r²SCAN+rVV10 run on CH₆MnN₁₀ in P2₁/c, monoclinic finished: distance to the next valence band of its spin = 0.00 eV